Calculated properties

Compound & System & Method & Remark & Result \\
\hline
amorphous SiO2 with 4.1×10¹⁴ OH/cm² & reaction O-H* + SiH(NMe2)3 → O-SiH(NMe2)2* + HNMe2 (SiH(NMe2)3 = tris(dimethylamino)silane), in-plane cell area 1.45 nm², pressure of the gas 10 Pa & transition-state theory on rev-vdW-DF2//r2SCAN+rVV10 & this method missed its lab check on sticking probabilities; one patch of a glass that a learned potential made; the slab has a lower form & log10 of the net rate per site in s⁻¹, ignoring competing reactions (150 °C) 1.4; log10 of the net rate per site in s⁻¹, ignoring competing reactions (250 °C) 0.5; log10 of the net rate per site in s⁻¹, ignoring competing reactions (350 °C) -0.1; log10 of the net rate per site in s⁻¹, ignoring competing reactions (450 °C) -0.6 \\
bare W(110) & reaction SiH3(NiPr2) → SiH2(NiPr2)* + H* (SiH3(NiPr2) = (diisopropylamino)silane) at a full inhibitor layer of aniline (bound by aniline → C6H6N* + ½ H2; 2.0 per nm²), less one molecule per cell,, 1.48 nm² cell, gas at 10 Pa & transition-state theory on r2SCAN+rVV10 & not checked against measurements; other bonds change too; with estimated vibrations & log10 of the net rate per site in s⁻¹, ignoring competing reactions (150 °C) 4.3; log10 of the net rate per site in s⁻¹, ignoring competing reactions (250 °C) 4.3; log10 of the net rate per site in s⁻¹, ignoring competing reactions (350 °C) 4.3 \\